trigonal KMgPCl6 (P312, No. 149) was studied in PBEsol+D3, where its effective mass of electrons equals 1.32 m_0.
rhombohedral Ge3In2S6 (R3m, No. 160) (in the Ge3Bi2S6 lattice) was studied in r2SCAN, where its mean density of states in a window of roughly ±0.4 eV centred on E_F equals 0.165 states/eV per atom.
Within PET-OMat-S (machine-learned potential), ZrIr2Zn (P4/mmm) is found to have an average volume per atom of 15.8 Å3/atom.
InTe (P-3m1) was studied in HSE06+D3 (remark: doubtful: two programs disagree under rVV10), where its volumetric mass density equals 5.563 g/cm3. When InTe (tetragonal, I4/mcm) is measured, the density is 6.29 g/cm³.
Within AM05+SOC, orthorhombic SnPbGe2 (Pmc2_1, No. 26) ((001) biaxial strain, ε = -0.8%) is found to have a mean density of states in a window of roughly ±0.2 eV centred on E_F of 0.092 states/eV per atom.
triclinic Cd2Zn4SeS5 (P1, No. 1) (ε = +3% along [001], all other strain components zero) was studied in PBEsol+D3, where its theoretical smallest valence-to-conduction band gap at the same k-point equals 1.589 eV.
orthorhombic CuSi2P3 (Imm2, No. 44) was studied in SOGGA, where its bulk modulus B_0 equals 109 GPa.
NiGe (Pmmn) was studied in HSE06, where its lowest zone-centre optic mode frequency (negative when imaginary) equals 96.45 cm-1.
Within r2SCAN, triclinic RbScGeBr5Cl (P1, No. 1) is found to have a Γ-point frequency of the computational cell's topmost phonon branch of 284.4 cm-1 and a mixing energy relative to RbScGeCl6 and RbScGeBr6 in the P312 structure of -0.960 meV per atom.
Ba2IrBiO6 (P-1) was studied in PBEsol, where its lowest zone-centre optic mode frequency (negative when imaginary) equals 56.99 cm-1.
orthorhombic CaSbNO2 (Ima2, No. 46) was studied in revPBE0, where its theoretical smallest valence-to-conduction band gap at the same k-point equals 2.699 eV.
tetragonal tungsten(VI) oxide (P-42_1m, No. 113) ((100) biaxial strain, ε = -0.75%) was studied in PBEsol, where its strain energy equals 0.135 meV per atom and its mean in-plane stress (negative in compression) equals -0.491 GPa.
Hf3ZrS2 (P-3m1) was studied in PBEsol, where its E_form equals -1.12 eV per atom.
orthorhombic ZrTa2C (Cmmm, No. 65) ((001) biaxial strain, ε = +1%) was studied in HSE06 (remark: without LO-TO splitting), where its highest-frequency Γ mode without LO–TO splitting equals 757 cm-1.
Within optPBE-vdW, orthorhombic TiRuNiZn (Pmmm, No. 47) is found to have a lowest zone-centre optic mode frequency (negative when imaginary) of 137.7 cm-1.
Within HSE06, tetragonal Ti3W2V (P4/mmm, No. 123) (remark: not the ground state; doubtful: it relaxed to a cell whose proportions differ from the given one's by over 8%) is found to have an average volume per atom of 15.7 Å3/atom.